Relaxed structures from a DFT study of W on Mo's site in free-standing monolayer MoS2 (2H) under 4% biaxial tension

They can include metastable forms and reference structures, such as a clean host or a free molecule. Learned potentials proposed many of the starting structures, and made any amorphous part.

A slab (Mo35S72W, charge +2, net moment 2 μB), relaxed in r2SCAN+rVV10:
108
Lattice="19.7951 0 0 -9.8976 17.1431 0 0 0 19" pbc="T T F"
S 0.001 1.902 7.987
S 3.3 1.906 7.983
S 6.595 1.901 7.986
S 9.901 1.903 7.985
S 13.201 1.901 7.981
S 16.493 1.911 7.984
S -1.65 4.767 7.984
S 1.647 4.762 7.984
S 4.945 4.759 7.987
S 8.247 4.76 7.991
S 11.552 4.759 7.987
S 14.849 4.763 7.982
S -3.301 7.619 7.984
S 0 7.619 7.985
S 3.3 7.616 7.985
S 6.599 7.621 7.988
S 9.897 7.623 7.987
S 13.196 7.618 7.984
S -4.947 10.473 7.983
S -1.649 10.475 7.985
S 1.65 10.474 7.984
S 4.947 10.476 7.982
S 8.246 10.481 7.983
S 11.55 10.477 7.983
S -6.592 13.33 7.985
S -3.297 13.333 7.984
S -0.001 13.334 7.983
S 3.295 13.331 7.982
S 6.595 13.332 7.984
S 9.902 13.327 7.985
S -8.252 16.193 7.989
S -4.949 16.189 7.983
S -1.651 16.192 7.982
S 1.649 16.189 7.981
S 4.947 16.188 7.983
S 8.255 16.195 7.99
W 0.003 0.002 9.5
Mo 3.303 0.004 9.501
Mo 9.899 0 9.499
Mo 16.492 0.005 9.498
Mo 1.655 2.858 9.501
Mo 4.949 2.855 9.502
Mo 8.249 2.854 9.5
Mo 11.551 2.854 9.499
Mo 14.846 2.859 9.499
Mo 18.14 2.862 9.5
Mo -3.299 5.716 9.5
Mo 0 5.715 9.501
Mo 3.297 5.712 9.502
Mo 6.597 5.714 9.501
Mo 9.899 5.714 9.5
Mo 13.198 5.713 9.5
Mo -1.651 8.57 9.5
Mo 1.652 8.57 9.501
Mo 4.95 8.571 9.501
Mo 8.248 8.575 9.501
Mo 11.548 8.572 9.5
Mo 14.845 8.57 9.5
Mo -6.595 11.426 9.5
Mo -3.299 11.427 9.5
Mo 0.001 11.429 9.499
Mo 3.298 11.427 9.499
Mo 6.596 11.429 9.499
Mo 9.899 11.426 9.5
Mo -4.946 14.285 9.5
Mo -1.649 14.288 9.499
Mo 1.648 14.286 9.498
Mo 4.946 14.284 9.498
Mo 8.251 14.279 9.499
Mo 11.55 14.277 9.5
Mo -3.3 17.141 9.5
Mo 3.299 17.14 9.497
S -0.001 1.901 11.013
S 3.3 1.906 11.019
S 6.596 1.901 11.016
S 9.902 1.902 11.013
S 13.201 1.9 11.015
S 16.492 1.91 11.014
S -1.651 4.766 11.017
S 1.646 4.761 11.019
S 4.945 4.759 11.016
S 8.248 4.76 11.01
S 11.552 4.758 11.013
S 14.848 4.763 11.017
S -3.301 7.619 11.017
S 0 7.619 11.016
S 3.3 7.617 11.017
S 6.599 7.622 11.014
S 9.898 7.623 11.014
S 13.196 7.618 11.017
S -4.947 10.474 11.017
S -1.649 10.476 11.015
S 1.65 10.475 11.015
S 4.947 10.478 11.017
S 8.245 10.481 11.017
S 11.55 10.477 11.017
S -6.592 13.329 11.016
S -3.296 13.333 11.016
S 0 13.335 11.015
S 3.295 13.332 11.015
S 6.594 13.333 11.013
S 9.901 13.327 11.014
S -8.252 16.193 11.012
S -4.949 16.189 11.018
S -1.649 16.192 11.016
S 1.65 16.189 11.015
S 4.947 16.188 11.012
S 8.255 16.194 11.008

A slab (Mo35S72W, charge +1, net moment 1 μB), relaxed in r2SCAN+rVV10:
108
Lattice="19.7951 0 0 -9.8976 17.1431 0 0 0 19" pbc="T T F"
S 0 1.895 7.984
S 3.303 1.907 7.983
S 6.599 1.904 7.983
S 9.898 1.904 7.982
S 13.196 1.904 7.982
S 16.492 1.906 7.982
S -1.65 4.758 7.984
S 1.649 4.758 7.984
S 4.949 4.763 7.984
S 8.248 4.762 7.983
S 11.547 4.762 7.983
S 14.846 4.762 7.983
S -3.299 7.618 7.984
S 0 7.616 7.985
S 3.299 7.618 7.984
S 6.598 7.619 7.984
S 9.897 7.619 7.983
S 13.197 7.619 7.983
S -4.949 10.476 7.984
S -1.65 10.475 7.983
S 1.65 10.475 7.983
S 4.949 10.476 7.983
S 8.247 10.475 7.984
S 11.548 10.475 7.984
S -6.602 13.334 7.984
S -3.302 13.334 7.984
S 0 13.333 7.982
S 3.302 13.334 7.983
S 6.602 13.334 7.984
S 9.898 13.328 7.982
S -8.258 16.195 7.985
S -4.952 16.192 7.983
S -1.651 16.19 7.982
S 1.65 16.19 7.982
S 4.952 16.192 7.983
S 8.256 16.195 7.985
W -0.001 0 9.5
Mo 3.3 0.006 9.5
Mo 6.597 -0.001 9.499
Mo 9.898 0 9.498
Mo 13.198 -0.001 9.498
Mo 16.495 0.005 9.5
Mo 1.656 2.855 9.5
Mo 4.951 2.858 9.5
Mo 8.249 2.857 9.499
Mo 11.547 2.857 9.498
Mo 14.845 2.858 9.499
Mo 18.14 2.854 9.5
Mo -3.299 5.713 9.5
Mo 0 5.71 9.501
Mo 3.298 5.713 9.5
Mo 6.598 5.714 9.5
Mo 9.897 5.714 9.499
Mo 13.197 5.714 9.499
Mo -4.949 8.571 9.499
Mo -1.65 8.57 9.5
Mo 1.649 8.57 9.5
Mo 4.949 8.571 9.5
Mo 8.248 8.571 9.5
Mo 11.547 8.57 9.5
Mo -6.599 11.429 9.5
Mo -3.3 11.428 9.499
Mo 0 11.428 9.498
Mo 3.3 11.429 9.499
Mo 6.598 11.429 9.499
Mo 9.897 11.426 9.5
Mo -4.952 14.287 9.499
Mo -1.65 14.286 9.498
Mo 1.65 14.286 9.497
Mo 4.952 14.288 9.498
Mo 8.254 14.281 9.5
Mo 11.542 14.281 9.5
S 0 1.895 11.016
S 3.304 1.907 11.017
S 6.6 1.904 11.015
S 9.898 1.904 11.014
S 13.196 1.904 11.014
S 16.491 1.907 11.017
S -1.65 4.758 11.016
S 1.649 4.758 11.017
S 4.949 4.762 11.016
S 8.248 4.761 11.015
S 11.547 4.761 11.015
S 14.846 4.762 11.015
S -3.299 7.618 11.016
S 0 7.617 11.015
S 3.299 7.618 11.015
S 6.598 7.619 11.016
S 9.898 7.618 11.016
S 13.197 7.618 11.015
S -4.949 10.476 11.015
S -1.649 10.476 11.015
S 1.65 10.476 11.014
S 4.949 10.476 11.015
S 8.247 10.475 11.016
S 11.548 10.474 11.016
S -6.601 13.334 11.016
S -3.3 13.334 11.014
S 0 13.333 11.013
S 3.301 13.334 11.013
S 6.601 13.335 11.015
S 9.898 13.328 11.018
S -8.257 16.195 11.015
S -4.952 16.192 11.015
S -1.65 16.19 11.014
S 1.65 16.19 11.013
S 4.951 16.192 11.015
S 8.256 16.195 11.016

A slab (Mo35S72W), relaxed in r2SCAN+rVV10:
108
Lattice="19.7951 0 0 -9.8976 17.1431 0 0 0 19" pbc="T T F"
S 0 1.895 7.982
S 3.303 1.907 7.98
S 6.6 1.904 7.981
S 9.898 1.904 7.98
S 13.197 1.904 7.981
S 16.492 1.906 7.981
S -1.649 4.758 7.982
S 1.649 4.758 7.981
S 4.949 4.763 7.981
S 8.248 4.762 7.981
S 11.548 4.761 7.981
S 14.847 4.762 7.982
S -3.299 7.618 7.982
S 0 7.616 7.982
S 3.299 7.618 7.981
S 6.599 7.619 7.981
S 9.898 7.619 7.981
S 13.197 7.619 7.981
S -4.949 10.476 7.981
S -1.65 10.475 7.981
S 1.65 10.476 7.981
S 4.95 10.476 7.981
S 8.248 10.476 7.982
S 11.548 10.475 7.982
S -6.602 13.334 7.982
S -3.302 13.334 7.982
S 0 13.333 7.981
S 3.302 13.335 7.982
S 6.602 13.335 7.982
S 9.898 13.328 7.981
S -8.258 16.195 7.983
S -4.953 16.192 7.981
S -1.65 16.191 7.98
S 1.651 16.191 7.981
S 4.953 16.192 7.982
S 8.256 16.195 7.984
W -0.001 0 9.5
Mo 3.3 0.006 9.499
Mo 6.597 0 9.498
Mo 9.898 0 9.498
Mo 13.199 -0.001 9.499
Mo 16.496 0.005 9.501
Mo 1.656 2.855 9.499
Mo 4.951 2.858 9.498
Mo 8.249 2.857 9.498
Mo 11.547 2.857 9.499
Mo 14.845 2.858 9.499
Mo 18.14 2.853 9.5
Mo -3.298 5.713 9.499
Mo 0 5.71 9.5
Mo 3.298 5.713 9.499
Mo 6.599 5.714 9.499
Mo 9.898 5.714 9.499
Mo 13.197 5.714 9.499
Mo -4.949 8.571 9.499
Mo -1.649 8.57 9.499
Mo 1.65 8.57 9.499
Mo 4.949 8.571 9.499
Mo 8.248 8.571 9.499
Mo 11.547 8.571 9.499
Mo -6.599 11.429 9.499
Mo -3.3 11.428 9.499
Mo 0 11.428 9.498
Mo 3.3 11.429 9.499
Mo 6.599 11.43 9.5
Mo 9.898 11.426 9.5
Mo -4.952 14.287 9.499
Mo -1.65 14.286 9.498
Mo 1.65 14.286 9.498
Mo 4.953 14.288 9.5
Mo 8.254 14.281 9.5
Mo 11.542 14.281 9.5
S 0 1.895 11.017
S 3.304 1.907 11.018
S 6.6 1.904 11.016
S 9.898 1.904 11.016
S 13.196 1.904 11.017
S 16.492 1.907 11.019
S -1.649 4.758 11.017
S 1.65 4.758 11.017
S 4.95 4.762 11.017
S 8.249 4.761 11.016
S 11.547 4.761 11.016
S 14.846 4.763 11.017
S -3.299 7.618 11.017
S 0 7.617 11.016
S 3.299 7.618 11.016
S 6.599 7.619 11.017
S 9.898 7.618 11.017
S 13.197 7.619 11.017
S -4.949 10.476 11.017
S -1.649 10.476 11.016
S 1.65 10.476 11.016
S 4.949 10.476 11.017
S 8.247 10.475 11.017
S 11.548 10.475 11.017
S -6.601 13.334 11.017
S -3.301 13.334 11.016
S 0 13.333 11.016
S 3.301 13.334 11.016
S 6.602 13.335 11.017
S 9.899 13.328 11.02
S -8.257 16.196 11.016
S -4.953 16.193 11.016
S -1.65 16.191 11.016
S 1.65 16.19 11.016
S 4.952 16.192 11.018
S 8.257 16.195 11.018

A slab (Mo35S72W), relaxed in HSE06:
108
Lattice="19.6581 0 0 -9.829 17.0244 0 0 0 19" pbc="T T F"
S 0 1.888 7.99
S 3.282 1.895 7.991
S 6.554 1.892 7.991
S 9.829 1.892 7.989
S 13.104 1.892 7.989
S 16.377 1.895 7.989
S -1.639 4.728 7.991
S 1.639 4.727 7.992
S 4.915 4.73 7.992
S 8.191 4.729 7.991
S 11.467 4.73 7.991
S 14.743 4.731 7.991
S -3.276 7.566 7.992
S 0 7.565 7.992
S 3.276 7.565 7.992
S 6.553 7.566 7.991
S 9.829 7.566 7.992
S 13.105 7.567 7.992
S -4.915 10.404 7.992
S -1.639 10.403 7.991
S 1.638 10.403 7.99
S 4.915 10.403 7.99
S 8.19 10.402 7.991
S 11.468 10.402 7.992
S -6.555 13.241 7.992
S -3.278 13.241 7.991
S -0.001 13.241 7.989
S 3.278 13.241 7.989
S 6.555 13.241 7.989
S 9.83 13.234 7.99
S -8.194 16.081 7.99
S -4.916 16.08 7.991
S -1.639 16.079 7.99
S 1.638 16.078 7.988
S 4.916 16.08 7.988
S 8.195 16.08 7.988
W 0 0 9.5
Mo 3.28 0.007 9.502
Mo 6.553 0 9.5
Mo 9.829 0 9.498
Mo 13.105 -0.001 9.497
Mo 16.378 0.006 9.498
Mo 1.646 2.837 9.502
Mo 4.918 2.839 9.501
Mo 8.192 2.837 9.5
Mo 11.467 2.837 9.499
Mo 14.741 2.839 9.499
Mo 18.013 2.837 9.501
Mo -3.276 5.675 9.501
Mo 0 5.672 9.502
Mo 3.276 5.674 9.502
Mo 6.553 5.675 9.501
Mo 9.829 5.675 9.501
Mo 13.105 5.675 9.501
Mo -4.914 8.512 9.502
Mo -1.638 8.512 9.501
Mo 1.638 8.512 9.501
Mo 4.914 8.512 9.501
Mo 8.191 8.511 9.501
Mo 11.467 8.511 9.502
Mo -6.553 11.349 9.502
Mo -3.277 11.349 9.501
Mo 0 11.349 9.5
Mo 3.277 11.35 9.499
Mo 6.552 11.35 9.5
Mo 9.829 11.346 9.501
Mo -4.917 14.188 9.501
Mo -1.638 14.187 9.499
Mo 1.638 14.187 9.498
Mo 4.917 14.189 9.498
Mo 8.195 14.18 9.499
Mo 11.463 14.18 9.501
S -0.001 1.887 11.012
S 3.282 1.895 11.012
S 6.555 1.891 11.01
S 9.83 1.891 11.009
S 13.104 1.891 11.008
S 16.376 1.894 11.01
S -1.639 4.727 11.011
S 1.639 4.727 11.012
S 4.916 4.73 11.011
S 8.192 4.729 11.01
S 11.467 4.728 11.01
S 14.743 4.73 11.01
S -3.276 7.566 11.011
S 0 7.565 11.011
S 3.276 7.567 11.011
S 6.552 7.566 11.011
S 9.829 7.566 11.011
S 13.105 7.566 11.011
S -4.914 10.404 11.011
S -1.638 10.404 11.01
S 1.639 10.404 11.009
S 4.914 10.404 11.009
S 8.189 10.403 11.011
S 11.468 10.402 11.011
S -6.555 13.241 11.012
S -3.277 13.242 11.009
S 0.001 13.242 11.008
S 3.278 13.243 11.007
S 6.554 13.242 11.009
S 9.829 13.235 11.012
S -8.195 16.081 11.012
S -4.915 16.08 11.011
S -1.638 16.078 11.009
S 1.638 16.078 11.007
S 4.915 16.08 11.008
S 8.194 16.08 11.01

A slab (Mo35S72W, charge -1, net moment 1 μB), relaxed in r2SCAN+rVV10:
108
Lattice="19.7951 0 0 -9.8976 17.1431 0 0 0 19" pbc="T T F"
S 0.001 1.895 7.984
S 3.305 1.908 7.983
S 6.6 1.905 7.984
S 9.898 1.903 7.984
S 13.197 1.905 7.984
S 16.492 1.907 7.983
S -1.648 4.759 7.984
S 1.65 4.759 7.984
S 4.95 4.762 7.984
S 8.249 4.762 7.984
S 11.547 4.762 7.984
S 14.847 4.762 7.984
S -3.299 7.618 7.985
S 0.001 7.616 7.985
S 3.3 7.618 7.985
S 6.598 7.62 7.984
S 9.898 7.618 7.984
S 13.198 7.619 7.984
S -4.948 10.475 7.984
S -1.648 10.476 7.984
S 1.65 10.476 7.985
S 4.95 10.476 7.985
S 8.249 10.476 7.985
S 11.548 10.475 7.985
S -6.6 13.335 7.984
S -3.301 13.335 7.985
S 0.001 13.333 7.984
S 3.303 13.335 7.985
S 6.602 13.335 7.985
S 9.899 13.327 7.983
S -8.258 16.195 7.985
S -4.951 16.191 7.984
S -1.649 16.191 7.984
S 1.65 16.191 7.984
S 4.953 16.191 7.984
S 8.257 16.195 7.985
W 0 0 9.5
Mo 3.301 0.007 9.499
Mo 6.598 0 9.499
Mo 9.898 0 9.499
Mo 13.199 -0.001 9.499
Mo 16.496 0.006 9.5
Mo 1.657 2.854 9.5
Mo 4.952 2.858 9.499
Mo 8.249 2.857 9.499
Mo 11.548 2.857 9.499
Mo 14.845 2.858 9.499
Mo 18.141 2.854 9.5
Mo -3.298 5.713 9.5
Mo 0.001 5.71 9.5
Mo 3.299 5.713 9.5
Mo 6.599 5.714 9.499
Mo 9.898 5.714 9.499
Mo 13.197 5.715 9.499
Mo -4.948 8.571 9.5
Mo -1.649 8.57 9.5
Mo 1.65 8.571 9.5
Mo 4.949 8.571 9.5
Mo 8.248 8.571 9.5
Mo 11.548 8.571 9.5
Mo -6.598 11.429 9.5
Mo -3.299 11.428 9.499
Mo 0.001 11.428 9.499
Mo 3.301 11.429 9.499
Mo 6.599 11.43 9.5
Mo 9.898 11.426 9.5
Mo -4.952 14.288 9.5
Mo -1.649 14.286 9.499
Mo 1.651 14.286 9.499
Mo 4.953 14.288 9.5
Mo 8.255 14.281 9.5
Mo 11.542 14.281 9.5
S 0.001 1.894 11.014
S 3.306 1.907 11.016
S 6.6 1.905 11.014
S 9.898 1.903 11.014
S 13.197 1.905 11.015
S 16.492 1.908 11.017
S -1.648 4.758 11.015
S 1.65 4.759 11.015
S 4.95 4.762 11.015
S 8.249 4.762 11.015
S 11.547 4.762 11.014
S 14.846 4.762 11.015
S -3.299 7.618 11.015
S 0.001 7.616 11.014
S 3.3 7.618 11.015
S 6.598 7.619 11.015
S 9.898 7.618 11.015
S 13.198 7.619 11.015
S -4.948 10.475 11.015
S -1.648 10.476 11.014
S 1.65 10.477 11.014
S 4.949 10.476 11.015
S 8.248 10.475 11.015
S 11.548 10.475 11.015
S -6.6 13.335 11.015
S -3.301 13.335 11.014
S 0.001 13.333 11.014
S 3.303 13.335 11.014
S 6.602 13.335 11.015
S 9.899 13.327 11.017
S -8.257 16.196 11.014
S -4.952 16.192 11.015
S -1.649 16.191 11.014
S 1.65 16.191 11.014
S 4.952 16.192 11.015
S 8.258 16.195 11.015

A slab (Mo35S72W, charge -2, net moment 2 μB), relaxed in r2SCAN+rVV10:
108
Lattice="19.7951 0 0 -9.8976 17.1431 0 0 0 19" pbc="T T F"
S 0 1.894 7.986
S 3.303 1.906 7.985
S 6.6 1.904 7.986
S 9.898 1.904 7.986
S 13.197 1.904 7.987
S 16.492 1.906 7.987
S -1.65 4.758 7.987
S 1.649 4.758 7.986
S 4.949 4.763 7.986
S 8.248 4.762 7.987
S 11.547 4.762 7.987
S 14.846 4.762 7.987
S -3.299 7.618 7.987
S 0 7.616 7.988
S 3.299 7.618 7.987
S 6.598 7.619 7.987
S 9.898 7.619 7.987
S 13.197 7.619 7.987
S -4.949 10.476 7.987
S -1.65 10.476 7.987
S 1.65 10.476 7.987
S 4.95 10.477 7.987
S 8.248 10.476 7.987
S 11.548 10.475 7.987
S -6.601 13.335 7.987
S -3.301 13.334 7.988
S 0 13.334 7.987
S 3.302 13.335 7.988
S 6.603 13.335 7.987
S 9.899 13.329 7.986
S -8.258 16.195 7.987
S -4.953 16.192 7.986
S -1.65 16.191 7.987
S 1.651 16.191 7.987
S 4.953 16.192 7.987
S 8.256 16.195 7.988
W -0.001 0 9.5
Mo 3.298 0.005 9.499
Mo 6.596 0 9.499
Mo 9.898 0 9.499
Mo 13.199 0 9.5
Mo 16.497 0.005 9.501
Mo 1.654 2.853 9.499
Mo 4.952 2.858 9.499
Mo 8.249 2.857 9.499
Mo 11.547 2.857 9.5
Mo 14.845 2.859 9.5
Mo 18.142 2.853 9.5
Mo -3.298 5.712 9.5
Mo 0 5.71 9.5
Mo 3.298 5.712 9.499
Mo 6.598 5.714 9.499
Mo 9.898 5.714 9.499
Mo 13.197 5.715 9.5
Mo -4.949 8.571 9.5
Mo -1.65 8.57 9.5
Mo 1.65 8.57 9.499
Mo 4.949 8.571 9.499
Mo 8.248 8.571 9.5
Mo 11.547 8.571 9.5
Mo -6.599 11.429 9.5
Mo -3.3 11.429 9.499
Mo 0 11.428 9.499
Mo 3.301 11.429 9.5
Mo 6.6 11.43 9.5
Mo 9.898 11.426 9.5
Mo -4.953 14.288 9.5
Mo -1.65 14.286 9.499
Mo 1.651 14.287 9.499
Mo 4.954 14.288 9.5
Mo 8.254 14.283 9.501
Mo 11.542 14.283 9.5
S 0 1.894 11.013
S 3.303 1.907 11.012
S 6.6 1.904 11.012
S 9.898 1.904 11.012
S 13.196 1.905 11.013
S 16.493 1.907 11.014
S -1.649 4.758 11.013
S 1.65 4.758 11.012
S 4.949 4.762 11.012
S 8.248 4.761 11.011
S 11.547 4.762 11.012
S 14.846 4.763 11.013
S -3.299 7.618 11.012
S 0 7.617 11.012
S 3.299 7.617 11.011
S 6.598 7.619 11.012
S 9.898 7.619 11.012
S 13.197 7.619 11.012
S -4.949 10.476 11.012
S -1.65 10.476 11.012
S 1.65 10.476 11.012
S 4.95 10.477 11.012
S 8.247 10.475 11.013
S 11.548 10.475 11.013
S -6.601 13.335 11.013
S -3.301 13.334 11.011
S 0 13.334 11.011
S 3.302 13.335 11.012
S 6.603 13.335 11.013
S 9.899 13.328 11.015
S -8.257 16.196 11.013
S -4.953 16.193 11.013
S -1.651 16.191 11.011
S 1.65 16.191 11.012
S 4.952 16.192 11.014
S 8.257 16.195 11.014

A slab (Mo35S72W), relaxed in rev-vdW-DF2:
108
Lattice="19.7809 0 0 -9.8905 17.1308 0 0 0 19" pbc="T T F"
S 0 1.897 7.971
S 3.301 1.906 7.97
S 6.595 1.904 7.97
S 9.891 1.903 7.969
S 13.187 1.903 7.971
S 16.48 1.905 7.97
S -1.649 4.756 7.971
S 1.648 4.757 7.97
S 4.946 4.76 7.97
S 8.242 4.759 7.97
S 11.539 4.759 7.97
S 14.835 4.759 7.971
S -3.297 7.613 7.971
S 0 7.612 7.971
S 3.296 7.613 7.971
S 6.593 7.614 7.97
S 9.89 7.614 7.97
S 13.188 7.614 7.97
S -4.946 10.469 7.971
S -1.649 10.468 7.97
S 1.649 10.469 7.97
S 4.946 10.469 7.97
S 8.241 10.468 7.971
S 11.539 10.468 7.971
S -6.596 13.324 7.971
S -3.299 13.325 7.971
S 0 13.324 7.97
S 3.299 13.325 7.971
S 6.596 13.325 7.972
S 9.891 13.319 7.97
S -8.249 16.182 7.971
S -4.948 16.181 7.97
S -1.649 16.179 7.97
S 1.649 16.179 7.97
S 4.947 16.18 7.971
S 8.246 16.182 7.972
W -0.001 0.001 9.5
Mo 3.299 0.006 9.499
Mo 6.593 0 9.498
Mo 9.89 0 9.498
Mo 13.188 -0.001 9.499
Mo 16.482 0.005 9.501
Mo 1.654 2.855 9.5
Mo 4.948 2.857 9.499
Mo 8.243 2.855 9.498
Mo 11.538 2.855 9.499
Mo 14.834 2.857 9.5
Mo 18.127 2.853 9.5
Mo -3.296 5.71 9.5
Mo 0 5.708 9.5
Mo 3.296 5.71 9.499
Mo 6.594 5.711 9.499
Mo 9.891 5.71 9.499
Mo 13.187 5.711 9.499
Mo -4.945 8.565 9.499
Mo -1.648 8.565 9.499
Mo 1.648 8.565 9.499
Mo 4.945 8.566 9.499
Mo 8.242 8.565 9.499
Mo 11.539 8.565 9.499
Mo -6.594 11.421 9.5
Mo -3.297 11.42 9.499
Mo 0 11.421 9.498
Mo 3.297 11.421 9.499
Mo 6.593 11.421 9.5
Mo 9.89 11.418 9.5
Mo -4.948 14.277 9.499
Mo -1.649 14.276 9.498
Mo 1.649 14.276 9.498
Mo 4.948 14.278 9.5
Mo 8.247 14.27 9.5
Mo 11.535 14.27 9.5
S 0 1.897 11.029
S 3.302 1.907 11.028
S 6.595 1.904 11.027
S 9.891 1.903 11.027
S 13.186 1.903 11.028
S 16.479 1.906 11.03
S -1.649 4.757 11.028
S 1.649 4.757 11.028
S 4.946 4.76 11.028
S 8.242 4.759 11.027
S 11.539 4.758 11.027
S 14.835 4.76 11.028
S -3.296 7.614 11.028
S 0 7.613 11.027
S 3.296 7.613 11.027
S 6.593 7.614 11.027
S 9.89 7.613 11.028
S 13.188 7.614 11.028
S -4.945 10.469 11.028
S -1.648 10.469 11.027
S 1.648 10.469 11.027
S 4.945 10.469 11.028
S 8.241 10.467 11.028
S 11.54 10.467 11.028
S -6.596 13.324 11.029
S -3.298 13.325 11.026
S 0 13.324 11.027
S 3.298 13.325 11.027
S 6.596 13.324 11.028
S 9.891 13.318 11.031
S -8.248 16.183 11.028
S -4.948 16.181 11.028
S -1.649 16.179 11.027
S 1.648 16.179 11.027
S 4.946 16.18 11.029
S 8.248 16.182 11.029
